Crystal, Symmetry, Functional, Resistivity at 300 K [μΩ cm]
Hf4ZnP, I422, PBEsol, 53.6